Simulation summary

1. rhombohedral InAlO3 in R3c, Pb-for-In substitution, 1 out of 8: PW91 (remark: doubtful: it includes the strain energy of another functional's geometry) substitution energy 2.29 eV
2. trigonal GaP in P3m1, Pb-for-Ga substitution, 1 out of 18: DFT (LDA) (remark: doubtful: it includes the strain energy of another functional's geometry) substitution energy 2.21 eV
3. orthorhombic WO3 in Pmmn, Nb-for-W substitution, 1-in-8 doping, with -1% equibiaxial strain parallel to (100): DFT (r2SCAN) substitution energy 0.27 eV
4. rhombohedral GeSi7 in R3, Al-for-Si substitution (site 1 of 3), in-plane biaxial strain of -1.5%, (0001) orientation (pseudocubic {111}), 1-in-28 substitution: SevenNet-l3i5 (machine-learned potential) substitution energy 0.23 eV
5. hexagonal Ge3Si in P-6m2, Al-for-Si substitution, 1 out of 8: DFT (r2SCAN) substitution energy 0.27 eV
6. trigonal HfZr2N3 in P-3m1, Pb-for-Zr substitution, 1 out of 8: PET-OMat-S (machine-learned potential) substitution energy 6.45 eV
7. tetragonal TaRu2Al in P4/mmm, Sn-for-Al substitution, 1 out of 8: DFT (r2SCAN) (remark: doubtful: it includes the strain energy of another functional's geometry) substitution energy 2.05 eV
8. alpha-Ga2O3 in R-3c, Mg-for-Ga substitution, 1 out of 16: MACE-MPA-0 (machine-learned potential) substitution energy -0.57 eV